| Formula | Case | Functional | Remark | Migration barrier [eV] |
|---|---|---|---|---|
| α-Al2O3 | migration of the N_{O}–v_{O} pair, path: the lowest for long-range travel, charge -1 | DD-r2SCAN | not checked against measurements | 5.56 |